Calculated properties

crystal & space group & system & functional & remark & E_f [eV] \\
\hline
InAl₂P₃ & P3m1, #156 & neutral Al-on-P antisite (next to 1 Al and 3 In), 24 atoms per supercell, pure elements as reference & SevenNet-0 (machine-learned potential) & - & 2.09 \\
ordered Sn₁.₅Si₁.₅N₄ & Pm, #6 & neutral Si-on-Sn antisite (site 2 of 3), 28 atoms per supercell, pure elements as reference & r²SCAN & doubtful & -4.06 \\